Computed values

r2SCAN+rVV10 gives triclinic SrPb$_2$O$_2$BrCl (space group P$\bar{1}$) a mean distance from Br to its 2 nearest neighbours of 3.011 Å.

HSE predicts that orthorhombic Rb$_4$I$_3$BrF$_4$ (space group Amm2) has a mean distance from Br to its 2 nearest neighbours of 2.741 Å.

r2SCAN+rVV10 predicts that triclinic Ge$_2$ZnO$_2$BrCl (space group P$\bar{1}$) has a mean distance from Br to its 2 nearest neighbours of 2.584 Å.

HSE predicts that Rb4IBr3F4 (space group Amm2) has a mean distance from Br to its 2 nearest neighbours of 2.514 Å.

GGA-PBEsol predicts that monoclinic CsSnBiI$_5$Br (space group Cc) has a mean distance from Br to its 2 nearest neighbours of 2.914 Å and a mean distance from I to its 2 nearest neighbours of 3.147 Å.

r²SCAN predicts that triclinic ordered ThPbI$_{0.5}$Br$_{5.5}$ (space group P1) has a mean distance from Br to its 2 nearest neighbours of 2.947 Å.

r2SCAN+rVV10 gives triclinic ordered Ge$_2$ZnO$_2$Br$_{1.5}$Cl$_{0.5}$ (space group P1) a mean distance from Br to its 2 nearest neighbours of 2.594 Å.

r2SCAN+rVV10 predicts that ordered IrI0.5Br2.5 (space group P1) has a mean distance from Br to its 2 nearest neighbours of 2.503 Å.